HfPd2S6 (space group P3m1)
functional: r2SCAN+rVV10
shear modulus: 24 GPa
elastic modulus: 62 GPa

Ta4Na3KSi8O28 (space group P1)
functional: r2SCAN
E_f: -3.0 eV atom⁻¹

Mn2NiZnO6 (space group R3)
functional: r2SCAN+U
cell volume per atom: 10 Å3/atom

Pd2Te3 (space group R-3m)
functional: r2SCAN+rVV10
bulk modulus: 66 GPa

Zn4Si (space group P-3m1)
functional: r2SCAN
cell volume per atom: 15 Å3/atom

InGeAsS (space group P63mc)
functional: r2SCAN+rVV10
energy relative to the most stable decomposition products: 49 meV atom⁻¹

GaB4N4 (space group P-6m2)
functional: r2SCAN+rVV10
E_f: -1.2 eV atom⁻¹

Y2ZrBeB5 (space group P-6m2)
functional: r2SCAN
cell volume per atom: 12 Å3/atom